DFT (r2SCAN) run on xenotime YPO4 in I41/amd, (110) surface, 7.3 Å film finished: theoretical electronic band gap = 5.31 eV [experimental value: bulk YPO4 (I41/amd): band gap = 8.1 eV]
HSE06@PBE run on bismuth oxysulfide(101) in I4/mmm, 7.4-Å-thick slab finished: E_vac − E_VBM = 5.56 eV